Calculations on Nb₅Ga₂As (I4/mcm) with r²SCAN yield an unscreened Drude plasma energy of 2.38 eV, a first (lowest) plasmon energy of 19.71 eV, a solar-weighted absorptance of an optically thick sample of 44 %, a visible light transmission (VLT) through a 10 nm film of 22 %, a hyperbolic spectral bandwidth Δ(ħω) of 0.00 eV and a mean imaginary dielectric constant ε₂ due to interband transitions at wavelengths of 800 to 2500 nm of 43.